{"formula": "amorphous In-Zn oxide (In:Zn = 2:1)", "case": "O atom (bonded to 3 In and 1 Zn at 1.95 to 2.26 Å), defect-free, quenched sample 6", "xc": "LAK on r2SCAN geometries", "remark": "such values missed their lab check; a learned potential made the glass", "nuclear quadrupole coupling constant C_Q of ¹⁷O [MHz]": 2.14}
{"formula": "amorphous ternary oxide containing gallium and zinc in a mole ratio of 5 to 1", "case": "O atom (bonded to 2 Ga and 1 Zn at 1.80 to 1.97 Å), quenched sample no. 7, free of defects", "xc": "LAK on r2SCAN geometries", "remark": "such values missed their lab check; a learned potential made the glass", "nuclear quadrupole coupling constant C_Q of ¹⁷O [MHz]": 4.49}
{"formula": "amorphous ternary oxide containing indium and zinc in a mole ratio of 1 to 5", "case": "O atom (bonded to 1 In and 3 Zn at 1.94 to 2.18 Å), quenched sample no. 5, free of defects", "xc": "r2SCAN with semicore states", "remark": "such values missed their lab check; a learned potential made the glass", "nuclear quadrupole coupling constant C_Q of ¹⁷O [MHz]": 1.70}
{"formula": "amorphous ternary oxide containing gallium and zinc in a mole ratio of 2 to 1", "case": "O atom (bonded to 2 Ga and 1 Zn; 3.36 Å from the defect) at an O vacancy (charge 0; the missing O was bonded to 2 Ga and 1 Zn; nearest metals Zn at 1.3 Å, Ga at 1.6 Å, Ga at 2.8 Å, Ga at 3.2 Å and Ga at 3.5 Å)", "xc": "DFT (r2SCAN)", "remark": "such values missed their lab check; a learned potential made the glass; includes a lasting rearrangement of the glass", "nuclear quadrupole coupling constant C_Q of ¹⁷O [MHz]": -5.34, "quadrupole asymmetry parameter η": 0.87}
{"formula": "amorphous mixed oxide of indium, gallium and zinc in the atomic proportions 2:3:1", "case": "O atom (bonded to 2 Ga and 1 Zn; 2.71 Å from the defect) at an O vacancy (charge 0; the missing O was bonded to 2 Ga and 1 Zn; nearest metals Ga at 0.9 Å, Ga at 2.0 Å, Zn at 2.2 Å, Zn at 2.9 Å and Ga at 3.2 Å)", "xc": "HSE06 on r2SCAN geometries", "remark": "such values missed their lab check; a learned potential made the glass; includes a lasting rearrangement of the glass", "nuclear quadrupole coupling constant C_Q of ¹⁷O [MHz]": 4.87}
{"formula": "amorphous Ga-Zn oxide (Ga:Zn = 1:5)", "case": "O atom (bonded to 1 Ga and 2 Zn; 3.02 Å from the defect) at an O vacancy holding two H (charge +2; as one H on metal and a hydroxyl; the missing O was bonded to 1 Ga and 3 Zn; nearest metals Ga at 1.8 Å, Zn at 1.9 Å, Zn at 2.5 Å, Ga at 3.2 Å and Zn at 3.2 Å)", "xc": "LAK on r2SCAN geometries", "remark": "such values missed their lab check; a learned potential made the glass", "nuclear quadrupole coupling constant C_Q of ¹⁷O [MHz]": 5.10}
{"formula": "amorphous ternary oxide containing gallium and zinc in a mole ratio of 1 to 1", "case": "O atom (bonded to 2 Ga and 1 Zn at 1.80 to 1.95 Å), quenched sample no. 4, free of defects", "xc": "r2SCAN with semicore states", "remark": "such values missed their lab check; a learned potential made the glass; the sign means little, as η is near 1", "nuclear quadrupole coupling constant C_Q of ¹⁷O [MHz]": 4.67}
{"formula": "amorphous ternary oxide containing indium and zinc in a mole ratio of 1 to 2", "case": "O atom (bonded to 1 In and 3 Zn; 3.88 Å from the defect) at an O vacancy (charge +2; the missing O was bonded to 3 In and 1 Zn; nearest metals In at 2.2 Å, Zn at 2.2 Å, In at 2.5 Å, In at 2.5 Å and Zn at 3.2 Å)", "xc": "DFT (r2SCAN)", "remark": "such values missed their lab check; a learned potential made the glass; includes a lasting rearrangement of the glass", "nuclear quadrupole coupling constant C_Q of ¹⁷O [MHz]": -1.01, "quadrupole asymmetry parameter η": 0.39}
{"formula": "amorphous ternary oxide containing indium and gallium in a mole ratio of 1 to 5", "case": "O atom (bonded to 3 Ga; 3.39 Å from the defect) at an O vacancy holding one H (charge +1; as H on metal; the missing O was bonded to 1 In and 2 Ga; nearest metals Ga at 1.7 Å, In at 2.2 Å, Ga at 2.8 Å, Ga at 3.0 Å and Ga at 3.3 Å)", "xc": "HSE06 on r2SCAN geometries", "remark": "such values missed their lab check; a learned potential made the glass; includes a lasting rearrangement of the glass", "nuclear quadrupole coupling constant C_Q of ¹⁷O [MHz]": 5.86}
{"formula": "amorphous mixed oxide of indium, gallium and zinc in the atomic proportions 10:1:1", "case": "O atom (bonded to 3 In and 1 Zn; 3.60 Å from the defect) at an O vacancy (charge 0; the missing O was bonded to 2 Ga and 1 Zn; nearest metals Ga at 1.5 Å, Ga at 1.7 Å, Zn at 2.1 Å, Ga at 3.2 Å and In at 3.5 Å)", "xc": "LAK on r2SCAN geometries", "remark": "such values missed their lab check; a learned potential made the glass; it may ionize in a larger cell", "nuclear quadrupole coupling constant C_Q of ¹⁷O [MHz]": -1.34}
{"formula": "amorphous mixed oxide of indium, gallium and zinc in the atomic proportions 3:2:1", "case": "O atom (bonded to 1 In and 2 Zn; 2.92 Å from the defect) at an O vacancy holding one H (charge -1; as H on metal; the missing O was bonded to 1 In, 1 Ga and 2 Zn; nearest metals Ga at 1.8 Å, Zn at 1.8 Å, In at 2.4 Å, Zn at 2.4 Å and Ga at 2.6 Å)", "xc": "HSE06 on r2SCAN geometries", "remark": "such values missed their lab check; a learned potential made the glass; it may ionize in a larger cell; metals trap two of the electrons, and in HSE06 such forms are almost never as stable as charge +1", "nuclear quadrupole coupling constant C_Q of ¹⁷O [MHz]": 5.73}
{"formula": "amorphous ternary oxide containing indium and zinc in a mole ratio of 5 to 1", "case": "O atom (of a hydroxyl; neighbours Zn at 2.17 Å (which has 5 O), In at 2.19 Å (5 O), In at 2.34 Å (6 O); H at 0.969 Å; 0.97 Å from the defect) at interstitial H (charge +1; as a hydroxyl; nearest metals Zn at 2.5 Å, In at 2.6 Å, In at 2.6 Å, In at 3.0 Å and Zn at 3.2 Å)", "xc": "LAK on r2SCAN geometries", "remark": "such values missed their lab check; a learned potential made the glass", "nuclear quadrupole coupling constant C_Q of ¹⁷O [MHz]": -6.60, "quadrupole asymmetry parameter η": 0.24}
{"formula": "amorphous ternary oxide containing gallium and zinc in a mole ratio of 1 to 2", "case": "O atom (bonded to 1 Ga and 2 Zn; 3.36 Å from the defect) at interstitial H (charge -1; as H on metal; nearest metals Zn at 1.7 Å, Ga at 1.7 Å, Zn at 2.7 Å, Zn at 3.0 Å and Zn at 3.1 Å)", "xc": "LAK on r2SCAN geometries", "remark": "such values missed their lab check; a learned potential made the glass; usually not the lowest form at this charge", "nuclear quadrupole coupling constant C_Q of ¹⁷O [MHz]": 4.94}
{"formula": "amorphous ternary oxide containing indium and gallium in a mole ratio of 1 to 2", "case": "O atom (bonded to 1 In and 2 Ga; to 2 In and 2 Ga without the defect; 2.40 Å from the defect) at interstitial H (charge -1; as H on metal; nearest metals In at 1.7 Å, In at 2.3 Å, Ga at 3.0 Å, In at 3.1 Å and Ga at 3.1 Å)", "xc": "HSE06 on r2SCAN geometries", "remark": "such values missed their lab check; a learned potential made the glass; usually not the lowest form at this charge", "nuclear quadrupole coupling constant C_Q of ¹⁷O [MHz]": -3.33}
{"formula": "amorphous mixed oxide of indium, gallium and zinc in the atomic proportions 2:1:2", "case": "O atom (bonded to 1 In and 3 Zn at 1.95 to 2.20 Å), quenched sample no. 7, free of defects", "xc": "r2SCAN with semicore states", "remark": "such values missed their lab check; a learned potential made the glass; the sign means little, as η is near 1", "nuclear quadrupole coupling constant C_Q of ¹⁷O [MHz]": -2.55}
{"formula": "amorphous ternary oxide containing indium and gallium in a mole ratio of 2 to 1", "case": "O atom (bonded to 4 In; to 3 In without the defect; 3.92 Å from the defect) at an O vacancy (charge +2; the missing O was bonded to 3 In and 1 Ga; nearest metals Ga at 1.8 Å, In at 2.1 Å, In at 2.1 Å, In at 2.6 Å and Ga at 3.8 Å)", "xc": "DFT (r2SCAN)", "remark": "such values missed their lab check; a learned potential made the glass; includes a lasting rearrangement of the glass", "nuclear quadrupole coupling constant C_Q of ¹⁷O [MHz]": 3.00, "quadrupole asymmetry parameter η": 0.87}
{"formula": "amorphous ternary oxide containing indium and gallium in a mole ratio of 3 to 1", "case": "O atom (bonded to 2 In and 1 Ga; 3.68 Å from the defect) at an O vacancy (charge +2; the missing O was bonded to 2 In and 1 Ga; nearest metals Ga at 2.0 Å, In at 2.5 Å, In at 3.0 Å, In at 3.2 Å and Ga at 3.4 Å)", "xc": "LAK on r2SCAN geometries", "remark": "such values missed their lab check; a learned potential made the glass; includes a lasting rearrangement of the glass", "nuclear quadrupole coupling constant C_Q of ¹⁷O [MHz]": 5.09}
{"formula": "amorphous In2O3", "case": "O atom (bonded to 4 In at 2.10 to 2.53 Å), quenched sample no. 6, free of defects", "xc": "r2SCAN with semicore states", "remark": "such values missed their lab check; a learned potential made the glass", "nuclear quadrupole coupling constant C_Q of ¹⁷O [MHz]": 1.27}
{"formula": "amorphous In-Ga-Zn oxide (In:Ga:Zn = 1:3:6)", "case": "O atom (bonded to 4 Zn at 1.93 to 1.95 Å), defect-free, quenched sample 6", "xc": "LAK on r2SCAN geometries", "remark": "such values missed their lab check; a learned potential made the glass", "nuclear quadrupole coupling constant C_Q of ¹⁷O [MHz]": -1.24}
{"formula": "amorphous mixed oxide of indium, gallium and zinc in the atomic proportions 1:1:2", "case": "O atom (bonded to 1 In, 1 Ga and 1 Zn; 2.73 Å from the defect) at an O vacancy (charge 0; the missing O was bonded to 1 Ga and 3 Zn; nearest metals Ga at 1.4 Å, Zn at 1.7 Å, Zn at 1.7 Å, Zn at 2.3 Å and Zn at 3.3 Å)", "xc": "DFT (r2SCAN)", "remark": "such values missed their lab check; a learned potential made the glass", "nuclear quadrupole coupling constant C_Q of ¹⁷O [MHz]": 4.38, "quadrupole asymmetry parameter η": 0.36}
{"formula": "amorphous mixed oxide of indium, gallium and zinc in the atomic proportions 4:1:1", "case": "O atom (bonded to 3 In and 1 Zn; 3.10 Å from the defect) at an O vacancy (charge 0; the missing O was bonded to 4 In; nearest metals In at 1.8 Å, In at 2.1 Å, In at 2.2 Å, In at 2.8 Å and In at 3.5 Å)", "xc": "DFT (r2SCAN)", "remark": "such values missed their lab check; a learned potential made the glass; includes a lasting rearrangement of the glass", "nuclear quadrupole coupling constant C_Q of ¹⁷O [MHz]": -2.68, "quadrupole asymmetry parameter η": 0.20}
{"formula": "amorphous In-Ga-Zn oxide (In:Ga:Zn = 1:3:2)", "case": "O atom (bonded to 2 Ga and 1 Zn; 3.08 Å from the defect) at interstitial H (charge +1; as a hydroxyl; nearest metals Zn at 2.4 Å, In at 2.5 Å, Zn at 2.6 Å, Ga at 2.8 Å and Zn at 3.5 Å)", "xc": "LAK on r2SCAN geometries", "remark": "such values missed their lab check; a learned potential made the glass", "nuclear quadrupole coupling constant C_Q of ¹⁷O [MHz]": -2.84}
{"formula": "amorphous mixed oxide of indium, gallium and zinc in the atomic proportions 1:1:4", "case": "O atom (bonded to 1 Ga and 3 Zn; 2.96 Å from the defect) at an O vacancy holding one H (charge +1; as H on metal; the missing O was bonded to 2 Ga and 2 Zn; nearest metals Ga at 1.8 Å, Ga at 1.9 Å, Zn at 2.5 Å, Zn at 2.7 Å and Zn at 3.3 Å)", "xc": "LAK on r2SCAN geometries", "remark": "such values missed their lab check; a learned potential made the glass; includes a lasting rearrangement of the glass", "nuclear quadrupole coupling constant C_Q of ¹⁷O [MHz]": -2.76}
{"formula": "amorphous mixed oxide of indium, gallium and zinc in the atomic proportions 2:1:3", "case": "O atom (bonded to 2 Ga and 1 Zn; 3.01 Å from the defect) at an O vacancy (charge +2; the missing O was bonded to 2 In and 2 Zn; nearest metals In at 2.3 Å, In at 2.6 Å, Zn at 2.7 Å, Zn at 3.0 Å and Zn at 3.1 Å)", "xc": "LAK on r2SCAN geometries", "remark": "such values missed their lab check; a learned potential made the glass", "nuclear quadrupole coupling constant C_Q of ¹⁷O [MHz]": 4.39}